Calculated properties

## Na$_2$SeO (space group P4/mmm), neutral O-site vacancy, 32-atom host supercell, chemical potentials taken from the elemental phases
DFT (PBE) results
formation energy: -0.19 eV

## Zn$_3$TeO$_6$ (space group R3), neutral Zn-site vacancy (site 1 of 3), 40-atom host supercell, chemical potentials taken from the elemental phases
r2SCAN meta-GGA results
formation energy: 6.19 eV

## Mg$_2$ZnO$_3$ (magnesium zinc oxide) (space group I4/mmm), neutral O-site vacancy (next to 5 Mg and 1 Zn), 30-atom supercell at +0.75% equibiaxial strain parallel to (001), pure elements as reservoirs
DFT (PBEsol) results
formation energy: 6.01 eV

## ScInAl$_2$O$_6$ (scandium indium aluminum oxide) (space group R3), neutral Al antisite on the Sc site, 40-atom host supercell, chemical potentials taken from the elemental phases
r2SCAN meta-GGA results
formation energy: 1.82 eV